PBE gives Pt3ReSSe7 [P3m1] a theoretical band gap of 0.00 eV.
PBE gives CuPt-ordered Ga2AsSb [R3m] a formation energy of -0.22 eV per atom.
PW91 gives a 2D slab of HfSO4 an electron affinity of 4.75 eV.
MS2 gives Bi8Se3S [P3m1] ([0001] axis strained uniaxially by +2.4%) a density of states within about 0.4 eV of the Fermi level of 0.397 states/eV per atom.
PBE predicts that Li2SbOF5 [P31] ((0001) biaxial strain, ε = +1.6%) has a lattice constant a of 5.173 Å, a lattice constant c of 13.79 Å, a density of 3.845 g/cm³, a mean distance to the nearest neighbour of 1.937 Å, a shortest distance from O to its first shell of neighbours of 1.856 Å and a longest distance from O to its first shell of neighbours of 1.911 Å.
PBE0@PBE predicts that BiTeI [P21/c] has a theoretical smallest direct gap of 2.179 eV. When BiTeI (P-3m1) is measured, the band gap is 0.38 eV.
PET-OMat-S (machine-learned potential) gives Ni4FeMn3 [P4/mmm] ((001) biaxial strain, ε = -1%) an energy relative to the unstrained cell of 0.550 meV/atom and a mean in-plane stress, positive in tension of -0.761 GPa.
PBE+D3(BJ) gives MgI2O6 [P3] (-1.6% biaxial strain in the (0001) plane) a volume of 14.0 Å³ per atom.
r2SCAN+rVV10 predicts that VWO4 [Cmmm] ((001) biaxial strain, ε = +2%) has a density of states within about 0.2 eV of the Fermi level of 0.525 states/eV per atom.
PBE+D3(BJ) gives Ga4TeSe3 [P3m1] ([0001] axis strained uniaxially by -0.5%) a hole mass (harmonic mean over directions) of 0.131 m_e.
rev-vdW-DF2 gives WSeTe [P-3m1] (ordered, space group P-3m1, 14% unlike pairs) a formation energy of -0.27 eV per atom.
LAK predicts that cubic ZrO2 [Fm-3m] has a formation energy of -3.76 eV per atom. As measured, ZrO2 (phase not stated) has a formation enthalpy of -258.2 kcal/mol (298 K).